DFT results

[r2SCAN with HSE06 band edges] MgZn3Se4 (P-43m), As on Se's site, an ordered alloy (remark: the host's gap may be too narrow; this method missed its lab check): transition level ε(0/-) measured from the VBM = 0.97 eV, transition level ε(0/-) measured down from the CBM = 1.67 eV
[HSE] near-interface V_As in a pseudomorphic Al0.25Ga0.75As/GaAs(001) heterostructure, Al0.25Ga0.75As side of interface 1, d = 5.0 Å, NN = 1 Al + 3 Ga (remark: one site in one model; this method missed its lab check): U_eff (q = +2) = -0.37 eV